Computed values

| crystal | space group | functional | Tl-site bond length averaged over the 4 nearest neighbours [Å] |
|---|---|---|---|
| monoclinic TlAlPAs | Cc, No. 9 | HSE06 hybrid DFT | 2.643 |
| monoclinic CuHgTlTe3 | Cm, No. 8 | r2SCAN meta-GGA | 2.907 |
| Tl3Ga3SSe5 | Cm | r2SCAN+D3(BJ) | 2.720 |